Formula  Symmetry  Case  Method  Quadrupolar coupling constant C$_{Q}$ of ¹¹⁵In [MHz]  Voronoi spin population of the atom [electrons]
bixbyite In2O3  Ia-3  Mg on In's site next to Mo on In's site, charge +1, spin 1/2, on the In site with 6 O at a mean 2.18 Å and the In site with 6 O at a mean 2.19 Å, about C1 symmetry, nucleus: In with 6 O at 2.11 to 2.43 Å, 3.41 Å from the atom with the most spin  DD-PBE0 on HSE06 geometries  121  0.002